Simulation summary

ScFeC₂ (100) (P4/nmm, No. 129), film 5.0 angstroms in thickness by r²SCAN -> mean nearest-neighbour distance 1.764 Å, z_max − z_min of the slab's atomic positions 3.523 Å, min. internuclear distance 1.297 Å
BSe (R3m, No. 160), freestanding sheet, number of layers: 1 by HSE06+D3 -> mean nearest-neighbour distance 1.894 Å, thickness d from the bottommost to the topmost atom 3.565 Å, cell parameter a 3.219 Å